Simulation summary

Q: What does MACE-MPA-0 (machine-learned potential) give for cubic Sc$_4$Al$_3$Cu (space group No. 229)?
A: The formation energy is -0.40 eV atom⁻¹.

Q: What does PBE+D3(BJ) give for rhombohedral ZnSnBr$_6$ (space group No. 146)?
A: The formation energy is -0.94 eV atom⁻¹.

Task: estimate the optB88-vdW result for tetragonal Fe$_4$Co$_3$Pt (space group No. 123) (remark: doubtful: it includes the strain energy of another functional's geometry).
Answer: formation energy -0.02 eV atom⁻¹

Q: What does PBE give for orthorhombic ordered Ba$_{1.5}$Ca$_{0.5}$ZnN$_2$ (space group No. 38)?
A: The formation energy is -0.45 eV atom⁻¹.

Task: estimate the SevenNet-0 (machine-learned potential) result for monoclinic Sc$_2$TiSiO$_7$ (space group No. 8).
Answer: formation energy -3.27 eV atom⁻¹

Q: What does MACE-MPA-0+D3(BJ) (machine-learned potential) give for TaNO (space group C2/m)?
A: The formation energy is -2.04 eV atom⁻¹.

Task: estimate the PBEsol result for anti-CdI2-type Ti$_2$O (remark: doubtful: it includes the strain energy of another functional's geometry).
Answer: formation energy -1.92 eV atom⁻¹

Task: estimate the r2SCAN+D4 result for a sheet of Bi3SbS2Te4 (space group Cm) (1 layer) (remark: doubtful: it includes the strain energy of another functional's geometry).
Answer: formation energy -0.24 eV atom⁻¹

Q: What does SevenNet-l3i5 (machine-learned potential) give for Sn5Ge11 (space group Pm)?
A: The formation energy is 0.04 eV atom⁻¹.

Task: estimate the PBEsol result for orthorhombic CsYHgS$_3$ (space group No. 63).
Answer: formation energy -1.34 eV atom⁻¹

Q: What does PBE give for tetragonal Cd$_3$F$_2$Cl$_4$ (space group No. 139)?
A: The formation energy is -1.39 eV atom⁻¹.

Task: estimate the r2SCAN result for orthorhombic ordered Sn$_{0.5}$Ge$_{0.5}$Se$_{0.5}$S$_{0.5}$ (space group No. 38) (remark: doubtful: it includes the strain energy of another functional's geometry).
Answer: formation energy -0.23 eV atom⁻¹